Computed values

Ba3U2VS9 (space group P-3m1) was studied in r²SCAN+rVV10, where its hull distance equals 15 meV atom⁻¹, its E_coh equals 5.39 eV/atom, its D_calc equals 5.33 g cm⁻³ and its formation energy per atom including spin-orbit coupling equals -1.985 eV/atom.